Simulation summary

Ir₂Pt₂GeSi₃ (space group Pm, no. 6), at the lattice parameters of Pt₂Ni₂GeSi₃ by LAK → density of states within about 0.2 eV of the Fermi energy 0.115 states/eV per atom
AgMo (space group Cmmm, no. 65) by GGA-PBEsol → maximum first-shell bond length around silver 3.350 angstrom